First-principles data

r²SCAN predicts that the lanthanum manganese rhodium germanide La2MnRh3Ge4 (P-4m2) has a formation energy of -0.89 eV per atom.
r2SCAN shifted to the HSE06 gap gives KBeInF6 (P21/m) an onset of direct absorption at 1 per μm of 7.67 eV, a calculated onset above band gap of 0.26 eV, an onset of direct absorption at 10 per μm of 7.99 eV, a direct absorption at 589 nm of 0.00 per μm and an efficiency of an ideal solar cell 0.5 μm thick by direct absorption of 0.0 %.